Simulation summary

## added oxygen atom in amorphous Ta50Si20N30, mean of per-cell values, not corrected for tunneling
RPBE + harmonic transition-state theory on rescaled r2SCAN geometries and vibrations results
remark: not checked against measurements; a most stable site has a host atom moved to another place, and a lower one may have been missed; the glass itself settled at a site, which makes this unsure; a site's energy may be too low, if the glass itself settled; for H in metallic glasses such barriers are mostly above the measured ones; a learned potential made the glass; may be off by several orders of magnitude
log10 of the diffusivity in m²/s (25 °C): -45.5
log10 of the diffusivity in m²/s (100 °C): -37.7
log10 of the diffusivity in m²/s (400 °C): -23.9

## bare β-Si3N4 (0001) surface, C atom (in C2H5; bonded to 2 H and C, and to Si of the surface) of reacted C2H6 (split into C2H5 (on Si) and H (on N)), surface coverage 0.67 nm⁻²
HSE06 ΔSCF on r2SCAN+rVV10 geometries results
remark: not checked against measurements; the surface is metastable, as it has a lower form; other products may be lower
core-level C 1s binding-energy shift (relative to C bonded to 3 H and C in gaseous C2H6): -1.59 eV

## α-Al2O3 (R-3c, rhombohedral), complex formed by a silicon atom occupying an aluminum lattice site and a hydrogen interstitial, spin magnetic moments of 1 and 0 μB in charge states -1 and -2, respectively, metastable in charge state -2
r2SCAN meta-GGA results
mass-weighted displacement ΔQ between the charge states (-1/-2): 1.64 amu^½ Å
largest displacement of an atom between the charge states (-1/-2): 0.14 Å

## C2H6 on an initially clean (110) surface of GaAs, associative (non-dissociative) adsorption at 0.74 nm⁻²
r2SCAN+rVV10 results
shortest nonbonded distance from adsorbate H to surface Ga: 2.52 Å
largest change in C-H bond length on adsorption: 0.009 Å
largest change in C-C bond length on adsorption: -0.002 Å

## product complex of the gas-phase ligand exchange Nb(N(CH3)2)5 + Al(CH3)3 → Nb(N(CH3)2)4(CH3) + Al(N(CH3)2)(CH3)2, spin-zero state
ωB97X-D3(BJ) results
Al-N distance (bond that the reaction forms): 1.94 Å
Al-N Mayer bond order (bond that the reaction forms): 0.62

## Si(111) with one Cl on each top Si atom, etch step (*Si)2SiCl2 → the surface without it + SiCl2(g) (SiCl2 leaving; once the site has reacted with 1 Cl2), surface area of 1.15 nm² per cell
rev-vdW-DF2//r2SCAN+rVV10 results
remark: r2SCAN+rVV10 missed its lab check on barriers; a structure isn't fully relaxed; an adsorbed atom starts beneath the surface; includes the strain of a crowded layer; its electronic state is in doubt; other bonds change too
reverse barrier (from the adsorbed products): 0.75 eV

## (111) surface of SrF2, reaction Sr(CO)2* + 2 F* → Sr vacancy + SrF2(CO)2(g) at a top Sr atom (originally bonded to 7 F), surface area of 1.29 nm² per cell
r2SCAN+rVV10 results
remark: not checked against measurements; a state may be metastable
desorption energy of the etch product: 4.65 eV

## ZnGaInO4 (P2/m, monoclinic), complex formed by a zinc antisite on the gallium site and a vacancy on the oxygen sublattice, Ga and Zn ordered in rows, charge 0, spin 1/2, on the O site with 2 Ga and 2 Zn at a mean 1.99 Å, about Cs symmetry, nucleus: O with 2 Ga at 1.87 to 1.95 Å and 2 Zn at 2.05 to 2.21 Å, 2.21 Å from the atom with the most spin, mean of 2 alike
r2SCAN on HSE06 geometries results
remark: this charge is never the stable one; in a test radical the isotropic part was over 25% off the all-electron value
isotropic ¹⁷O hyperfine coupling a: -56.7 MHz
axial ¹⁷O hyperfine coupling b (A∥ = a + 2b): -5.47 MHz

## bare (001) surface of monoclinic WO3, reaction InMe3 → InMe2* + Me* (dissociative adsorption), A = 1.08 nm² per surface cell
rev-vdW-DF2//r2SCAN+rVV10 results
remark: not checked against measurements
reaction energy (from the separated reactants to the product): -0.48 eV

## fluorine-terminated bixbyite-type In2O3(111) with a F surface density of 3.4 nm⁻², ligand transfer F* + AlCl(CH3)2 → CH3* + AlFCl(CH3), which hands CH3 to a top In atom (originally bonded to 3 O and 3 F; already with 1 CH3 in place of as many F), surface area of 1.78 nm² per cell
r2SCAN+rVV10 results
remark: the ligand ends on another atom
zero-point correction to the reaction energy (from the separated reactants to the separated products): 0.02 eV

## surface reaction N2O* → N2* + O* over Mo(110) in the presence of 2.3 adsorbed acac groups per nm², 1.75 nm² cell, acac: acetylacetonate
RPBE//rev-vdW-DF2 results
remark: the layer has a lower arrangement that the search missed; the layer rearranges into a higher form than its reference, and a lower one may exist
energy of the transition state relative to the gas-phase reactant: -1.49 eV

## third TS of aqueous Si–N bond scission by H3PO4 in SiF3-N(SiH3)2 (a molecular model of silicon nitride), 1 further explicit water, etchant at 1 mol/L, associative path; at this point: Si-N breaks
ωB97M-V/SMD//B3LYP-D4 results
Si-N Wiberg bond order (bond to the leaving group): 0.18
intrinsic atomic orbital charge on the central Si: 2.08 e
intrinsic atomic orbital charge on the leaving N: -1.15 e

## reconstructed a-SiO2 surface with F, one impact of a neutral 25 eV H atom, 0 K slab, normal-incidence trajectory whose line lies 0.56 Å from F 1.4 Å under the top and 0.92 Å from Si 2.3 Å under the top, taken at the projectile's force maximum
r2SCAN meta-GGA results
remark: not checked against measurements; one trajectory, not a mean; a learned potential made the glass
potential energy (relative to the slab at rest and the projectile far away): 20.24 eV

## HfB2 (P6/mmm, hexagonal), silver atom occupying a boron lattice site, chemical potentials bounded by the elemental phases or spontaneous vacancy formation, competing compounds not considered
RPBE on r2SCAN geometries results
remark: not checked against measurements; may not be converged with the cell's size
solution energy (Hf-rich, Ag from bulk Ag): 4.39 eV
solution energy (B-rich, Ag from bulk Ag): 5.86 eV

## O vacancy close to the Si(110)/SiO2 interface, 0.7 Å into the amorphous SiO2 from interface 1, total charge 0, reaction: Si-Si + H2 → Si-H + H-Si
r2SCAN + harmonic transition-state theory results
remark: one path at one site in one model; may include a change elsewhere in the stack; only H's modes are counted; no tunnelling; not checked against measurements
kinetic isotope effect on the forward rate, hydrogen over deuterium (at 125 °C): 2.3
kinetic isotope effect on the forward rate, hydrogen over deuterium (at 400 °C): 2.1
kinetic isotope effect on the reverse rate, hydrogen over deuterium (at 125 °C): 2.4
kinetic isotope effect on the reverse rate, hydrogen over deuterium (at 400 °C): 1.9

## the reaction MoCl4* → MoCl3* + Cl* on Si-terminated Mo3Si(110) precovered with 8.9 Si per nm², 1.35 nm² cell
optB88-vdW//rev-vdW-DF2 results
remark: the same calculation in rev-vdW-DF2 missed its lab check on clean surfaces' barriers; no saddle was found on the path; the top lies below the separated reactants or products
energy of the proposed path's top above the adsorbed reactant: -0.03 eV
energy of the proposed path's top relative to the gas-phase reactant: -2.15 eV
energy of the proposed path's top less that on the clean surface, both relative to the gas: 0.88 eV

## amorphous In-Ga oxide (In:Ga = 3:1), O atom (neighbours Ga at 1.98 Å (which has 4 O), Ga at 2.08 Å (5 O), In at 2.24 Å (5 O), In at 2.29 Å (5 O); 2.19 Å from the defect) at an O vacancy (charge +2; the missing O was bonded to 2 In and 1 Ga; nearest metals In at 2.3 Å, Ga at 2.3 Å, In at 2.4 Å, Ga at 3.2 Å and In at 3.4 Å)
LAK on r2SCAN geometries results
remark: such values missed their lab check; a learned potential made the glass; includes a lasting rearrangement of the glass
quadrupole coupling C_Q of ¹⁷O: -2.52 MHz
field-gradient asymmetry η: 0.65

## amorphous La2Si2O7 network, one triplet O2 molecule, solute at rest in its lowest-energy site in one amorphous cell, centred 2.35 Å from the nearest atom of the solute-free host, minimum solute–host separation r(O–O) = 2.45 Å
r2SCAN+rVV10 results
remark: a learned potential made the glass; the search can miss sites where the gas takes an electron or reacts
Bader charge of the molecule: -0.09 e
share of the free molecule's spin that stays on it: 0.94
bond length in the molecule: 1.222 Å
largest displacement of an atom of the glass: 0.34 Å
strain energy of the glass: 0.21 eV

## amorphous In-Ga-Zn oxide (In:Ga:Zn = 4:1:1), In atom (bonded to 5 O at 2.06 to 2.23 Å), defect-free, quenched sample 7
HSE06 on r2SCAN geometries results
remark: such values missed their lab check, which had only other elements; a learned potential made the glass
quadrupole coupling C_Q of ¹¹⁵In: 199 MHz

## a single Zr adatom on Re(0001)
transition-state theory on PBEsol with r2SCAN+rVV10's prefactor results
remark: the same calculation in r2SCAN+rVV10 missed its lab check on barriers
rate per path of hopping in the easiest direction (25 °C): 3.6e+08 s⁻¹
rate per path of hopping in the easiest direction (100 °C): 2e+09 s⁻¹
rate per path of hopping in the easiest direction (250 °C): 1.5e+10 s⁻¹
rate per path of hopping in the easiest direction (400 °C): 4.4e+10 s⁻¹

## lone Sb adatom at a square-microfaceted A step on Hf(0001)
DFT (PBEsol) results
remark: not checked against measurements
adsorption energy at the step's foot, from the free atom (negative if bound): -5.306 eV

## uncovered (10-10) surface of hexagonal wurtzite-type ZnO, ordered monolayer of the carboxylic acid C12H24O3 (R-COOH → RCOO* + H*, R = 11-hydroxyundecyl, H* on a surface anion), packing density 4.47 molecules/nm², 3 per supercell
BEEF-vdW on rev-vdW-DF2 geometries results
remark: this kind of calculation missed its lab check; such changes were mostly too negative
change in work function on coating (the step in the vacuum level, with no band bending): -0.73 eV

## N in place of one Ta atom 0.6 Å below the N-terminated ε-TaN(10-11) surface, off-site relaxation of N
rev-vdW-DF2 results
remark: metastable, as the impurity lies over 1 eV lower away from the site
distance from N to the nearest Ta: 2.12 Å

## monoclinic ZrO2 (P21/c), Mg on Zr's site next to Ta on Zr's site, charge -2, spin 1/2, about C1 symmetry, nucleus: O with 3 Zr at 2.13 to 2.27 Å and 1 Ta at 2.19 Å, 2.19 Å from the atom with the most spin
r2SCAN on HSE06 geometries results
quadrupole coupling eQVzz/h of ¹⁷O: -1.15 MHz
net spin on the atom (in its Voronoi cell): 0.038 electrons

## product complex for the gas-phase ligand-exchange reaction WH3(O)F + AlH3 → WH4(O) + AlH2F, spin-zero state
ωB97M-V//ωB97X-D3(BJ) results
remark: not checked against measurements
enthalpy at 298 K relative to the separated reactants: -186.7 kJ/mol

## 4H-SiC (P63mc), La on C's site, 4H polytype, hexagonal (h) C site, charge +3, La relaxed off the site, no free-carrier scattering, 1e20 defects/cm³, 300 K, relaxation-time approximation
HSE06 (partly with r2SCAN force constants) + T-matrix and Boltzmann transport results
remark: the same calculation in r2SCAN missed its lab check on dopants that give free carriers; the defect's scattering is probably a little low; from a small supercell, whose images affect the defect strongly
phonon frequency (below which 50% of the heat is carried): 2.1 THz
phonon mean free path (below which 50% of the heat is carried): 870 nm

## Si2H6 on Si-terminated CoSi2(111) with 1.3 iPr-amd nm⁻² preadsorbed, 1.49 nm² cell, iPr-amd: N,N'-diisopropylacetamidinate
RPBE//rev-vdW-DF2 results
remark: the same calculation in rev-vdW-DF2 missed its lab check on clean surfaces
adsorption energy (negative if bound): 0.17 eV

## Si0.5Ge0.5(100)-(2×1), with one Cl on each dimer atom, etch step (*Si)2GeCl2 + HCl(g) → (*Si)GeCl3 + *SiH (HCl breaking the Ge-Si back bond; once the site has reacted with 1 HCl), at the Ge that starts bonded to Cl at 2.17, Cl at 2.19, Si at 2.41 and Si at 2.43 Å, whose 2.43 Å bond breaks, 1.22 nm² cell
r2SCAN+rVV10 results
remark: includes the strain of a crowded layer; one random arrangement of the alloy
length of the new Ge-Cl bond in the product: 2.15 Å
length of the new Si-H bond in the product: 1.48 Å

## β-Ga2O3 (C2/m), Hf on Ga's site next to Zn on Ga's site, charge 0, on the Ga site with 6 O at 1.94 to 2.07 Å
r2SCAN meta-GGA results
Bader charge of Ga (one atom 4.7 Å from the defect's centre): 2.00 e

## tetragonal (P42/nmc) ZrO2 with Sc on 6.25% of the cation sites and H on 3.12% of the anion sites, stress-free, one quasi-random Zr30Sc2O62H2 cell
r2SCAN+rVV10 results
mean Born effective charge of Sc: 3.97 e
mean Born effective charge of Zr: 5.43 e
mean Born effective charge of O: -2.72 e
mean Born effective charge of H: -0.98 e

## short-circuited Mo(110)/wurtzite Al0.67Sc0.33N(0001)/Mo(110) capacitor, 8 cation planes thick, ordered alloy with zigzag chains of the rarer cation, bcc Mo strained to fit the film, single domain, with Y in place of all the outermost cations at its top interface
PBEsol on r2SCAN+rVV10 geometries results
remark: not checked against measurements; an interface reacted; carriers spilled into the film in r2SCAN+rVV10, so barriers and fields reflect a pinned band edge, not the interface; such voltages were far off in lab checks, mostly with the wrong sign
built-in voltage (top electron barrier minus bottom, at zero displacement field): -0.54 V

## H_i in a-Ga-Zn-O (Ga:Zn = 5:1), model 6 (174 atoms/cell)
HSE06 + transition-state theory with r2SCAN prefactors results
remark: a learned potential made the glass; the activation energy is too high, to judge by measurements
log10 of the defect's diffusivity in cm²/s (charge +1, at 100 °C): -24.4
log10 of the defect's diffusivity in cm²/s (charge +1, at 200 °C): -19.4
log10 of the defect's diffusivity in cm²/s (charge +1, at 300 °C): -16.1